DFT results

r²SCAN run on amorphous Ga-Zn oxide (Ga:Zn = 5:1), Ga atom (bonded to 4 O; 2.50 Å from the defect) at interstitial H (charge +1; as a hydroxyl; nearest metals Ga at 2.3 Å, Ga at 2.3 Å, Ga at 2.5 Å, Ga at 3.3 Å and Ga at 3.3 Å) (remark: such values missed their lab check; a learned potential made the glass) finished: ⁷¹Ga quadrupole coupling constant (C_Q) = 16.8 MHz, asymmetry parameter η of the electric field gradient tensor = 0.70